Computed values

formula  theory  mixing enthalpy ΔH_mix relative to the binaries [meV per atom]
10 um, 4E16/cm3 doped 3C-GaN drift region  PBEsol  6.5